Simulation summary

When SrCuCrTe3 in P21/m, No. 11 is calculated with r2SCAN+rVV10, the largest on-site spin moment (sphere-integrated) is 3.19 μB.

We ran r2SCAN+U+rVV10 on Cs2CdMnBr6 in R-3m and found that its largest on-site spin moment (sphere-integrated) is 4.56 μB.

When LaY6Sc in P4/mmm, No. 123 is calculated with r2SCAN meta-GGA, the largest on-site spin moment (sphere-integrated) is 0.81 μB.

When Tl2MnScO6 in P1, No. 1 is calculated with r2SCAN meta-GGA, the largest on-site spin moment (sphere-integrated) is 3.22 μB.

When Y2IrO6 in P21/c, No. 14 is calculated with r2SCAN meta-GGA, the largest on-site spin moment (sphere-integrated) is 1.13 μB, the average spin splitting in the highest 1 eV of occupied states is 0.020 eV, the average spin splitting in the lowest 1 eV of unoccupied states is 0.011 eV and the relative energy of the lowest-lying non-altermagnetic spin structure (lowest altermagnet taken as zero) is 3.5 meV per magnetic atom.

We ran r2SCAN+rVV10 on K7Fe5S10 in C2/c and found that its largest on-site spin moment (sphere-integrated) is 3.37 μB, its average spin splitting in the highest 1 eV of occupied states is 0.012 eV, its average spin splitting in the lowest 1 eV of unoccupied states is 0.004 eV and its relative energy of the lowest-lying non-altermagnetic spin structure (lowest altermagnet taken as zero) is -2.3 meV per magnetic atom.

When CrMnRh4Al2 in P4/mmm, No. 123 is calculated with r2SCAN meta-GGA, the largest on-site spin moment (sphere-integrated) is 3.91 μB.

When KFeSe2 in C2/c, No. 15 is calculated with r2SCAN+rVV10, the largest on-site spin moment (sphere-integrated) is 3.31 μB. As measured, it has an ordered moment of 3 μB (for Fe, moment perpendicular to chain).